Simulation summary

amorphous HfO₂ with 6.7 OH per 100 Å² of surface, reaction O-H* + HfCp(NMe2)3 → O-Hf(C5H5)(NMe2)2* + HNMe2 (HfCp(NMe2)3 = (cyclopentadienyl)tris(dimethylamido)hafnium) at a full inhibitor layer of butanoic acid (bound by nPrCOOH + OH* → C4H7O2* + H2O; 5.0 per nm²), supercell area of 1.19 nm² by ωB97M-V//r2SCAN+rVV10 (remark: not checked against measurements; from a constrained structure, not a true saddle; one patch of a glass that a learned potential made) => apparent activation energy relative to the separated reactants 7.63 eV, activation barrier relative to the adsorbed state 8.61 eV, inhibitor-induced shift in transition-state energy (inhibited minus uninhibited surface, each at its best site) 9.44 eV
amorphous SiO₂ with 4.1 OH per 100 Å² of surface, reaction O-[C4H12NSi]* + CoCp2 → O-Co(C5H5)* + [C4H12NSi]C5H5 (CoCp2 = bis(cyclopentadienyl)cobalt) at a full inhibitor layer of bis(dimethylamino)dimethylsilane (bound by SiMe2(NMe2)2 + H* → SiC4H12N* + C2H7N; 2.1 per nm²), supercell area of 1.45 nm² by optB88-vdW//r2SCAN+rVV10 (remark: not checked against measurements; from a constrained structure, not a true saddle; its electronic state is in doubt; one patch of a glass that a learned potential made; the slab has a lower form) => apparent activation energy relative to the separated reactants 3.50 eV, activation barrier relative to the adsorbed state 4.48 eV
clean TiN(100), reaction Mo(NtBu)2(NMe2)2 → Mo(NtBu)2(NMe2)* + NMe2* (Mo(NtBu)2(NMe2)2 = bis(tert-butylimido)bis(dimethylamido)molybdenum) at a full inhibitor layer of butanal (bound by butanal → C4H7O* + ½ H2; 5.6 per nm²), supercell area of 1.78 nm² by optB88-vdW//r2SCAN+rVV10 (remark: not checked against measurements; from a constrained structure, not a true saddle; the inhibitors move aside, over an unknown barrier) => apparent activation energy relative to the separated reactants 3.64 eV, inhibitor-induced shift in transition-state energy (inhibited minus uninhibited surface, each at its best site) 6.26 eV
(2×2)-O/Ru(0001) with 1/4 ML of O at hcp sites, reaction Ru(EtCp)2 → C14H17Ru* + H* (by C-H scission, with the H going to the surface's O; Ru(EtCp)2 = bis(ethylcyclopentadienyl)ruthenium), supercell area of 1.01 nm² by r2SCAN+rVV10 (remark: this method missed its lab check on barriers; a higher saddle may lie on the way; the saddle covers only part of the step) => apparent activation energy relative to the separated reactants -0.81 eV
amorphous Al2O3 with 7.2 OH per nm², reaction WF6 → WF5* + F* at a full inhibitor layer of aniline (bound by aniline + OH* → C6H6N* + H2O; 4.5 per nm²), less one molecule per cell,, 1.11 nm² cell by HSE06-D3(BJ)//r2SCAN+rVV10 (remark: not checked against measurements; an unconfirmed saddle; its electronic state is in doubt; one patch of a glass that a learned potential made; the slab has a lower form) => apparent activation energy relative to the separated reactants 1.08 eV, activation barrier relative to the adsorbed state 1.82 eV, inhibitor-induced shift in transition-state energy (inhibited minus uninhibited surface, each at its best site) 2.58 eV
hydroxylated (-111) surface of monoclinic ZrO₂, with 4.5 bridging OH groups per nm², reaction Ru(tmm)(CO)3 → Ru(tmm)(CO)2* + CO (Ru(tmm)(CO)3 = tricarbonyl(trimethylenemethane)ruthenium) at a full inhibitor layer of acetic acid (bound by AcOH + OH* → C2H3O2* + H2O; 4.5 per nm²), supercell area of 1.33 nm² by optB88-vdW//r2SCAN+rVV10 (remark: not checked against measurements; from a constrained structure, not a true saddle) => apparent activation energy relative to the separated reactants 2.65 eV, activation barrier relative to the adsorbed state 3.55 eV, inhibitor-induced shift in transition-state energy (inhibited minus uninhibited surface, each at its best site) 2.02 eV
bare W(110), reaction Ru(tmm)(CO)3 → Ru(tmm)(CO)3* (between the inhibitors; Ru(tmm)(CO)3 = tricarbonyl(trimethylenemethane)ruthenium) at a full inhibitor layer of (dimethylamino)trimethylsilane (bound by SiMe3(NMe2) → SiC5H14N* + ½ H2; 2.0 per nm²), 1.48 nm² cell by r2SCAN+rVV10 (remark: not checked against measurements; the top may be a constrained point on the way into the layer) => apparent activation energy relative to the separated reactants 0.99 eV, activation barrier relative to the adsorbed state 1.38 eV
clean (111) facet of Cu, reaction [C8H20NSi]* + Hf(NMe2)4 → NMe2* + [C8H20NSi]Hf(NMe2)3* (Hf(NMe2)4 = tetrakis(dimethylamido)hafnium) at a full inhibitor layer of butyl(dimethylamino)dimethylsilane (bound by SiMe2(nBu)(NMe2) → SiC8H20N* + ½ H2; 1.3 per nm²), supercell area of 1.48 nm² by optB88-vdW//r2SCAN+rVV10 (remark: not checked against measurements; from a constrained structure, not a true saddle) => apparent activation energy relative to the separated reactants 1.01 eV, activation barrier relative to the adsorbed state 2.10 eV
a-Si₃N₄ with 4.3 NH₂/nm² and 4.3 NH/nm², reaction N-H* + HfCp(NMe2)3 → N-Hf(C5H5)(NMe2)2* + HNMe2 (HfCp(NMe2)3 = (cyclopentadienyl)tris(dimethylamido)hafnium) at a full inhibitor layer of benzenethiol (bound by PhSH + NH2* → C6H5S* + NH3; 3.4 per nm²), less one molecule per cell,, supercell area of 1.16 nm² by rev-vdW-DF2//r2SCAN+rVV10 (remark: not checked against measurements; its edge-sharing tetrahedra may be unusually reactive; one patch of a glass that a learned potential made; the slab has a lower form) => apparent activation energy relative to the separated reactants 1.05 eV, activation barrier relative to the adsorbed state 1.83 eV, inhibitor-induced shift in transition-state energy (inhibited minus uninhibited surface, each at its best site) 1.35 eV, final-state energy with products adsorbed, relative to reactants at infinite separation 1.01 eV, reaction energy including product desorption, relative to the separated reactants 0.37 eV
clean (110) facet of Mo, reaction Mo(NtBu)2(NMe2)2 → Mo(NtBu)2(NMe2)* + NMe2* (Mo(NtBu)2(NMe2)2 = bis(tert-butylimido)bis(dimethylamido)molybdenum) at a full inhibitor layer of aniline (bound by aniline → C6H6N* + ½ H2; 2.6 per nm²), less one molecule per cell,, supercell area of 1.54 nm² by optB88-vdW//r2SCAN+rVV10 (remark: not checked against measurements; an unconfirmed saddle) => apparent activation energy relative to the separated reactants -0.65 eV, activation barrier relative to the adsorbed state 0.57 eV, inhibitor-induced shift in transition-state energy (inhibited minus uninhibited surface, each at its best site) 3.38 eV
amorphous InGaZnO4, reaction Ga-O + H2 → Ga-H + H-O of one molecule with one Ga-O bond, at one 1.86 Å bond picked as typical, with the attacked Ga bonded to 4 O, and the leaving O to 2 Ga, 1 Zn and 1 In at angles of 83°, 98° and 116° to the bond by r2SCAN+rVV10 (remark: barely checked against measurements; a learned potential made the glass; other bonds change too; probably about 0.2 eV too low, to judge by coupled cluster on molecules; the search is unsure in glasses with a metal; reducing the cations instead may be far more favourable; the attacked bond doesn't fully break) => transition-state energy relative to the gas-phase molecule and pristine glass 2.08 eV, transition-state energy above the molecule's lowest state beside the bond 1.17 eV